A Cl atom (bonded to 3 Ru of the surface) of reacted Cl2 (split into 2 × Cl (on Ru)) on Ru(0001), with a full layer of H in fcc hollows (coverage 0.99 per nm²) was studied in RPBE ΔSCF on r²SCAN+rVV10 geometries (remark: other products may be lower), where its core-level Cl 2p3/2 binding energy (from the Fermi level, calibrated to one measured line) equals 198.67 eV.
A Cl atom (bonded to Ga) of intact adsorbed GaCl on bare Cu(111) slab (coverage 1.14 per nm²) was studied in r²SCAN ΔSCF on r²SCAN+rVV10 geometries (remark: its lab check passed, but had no case like this), where its core-level Cl 2p3/2 binding energy (from the Fermi level, calibrated to one measured line) equals 198.53 eV.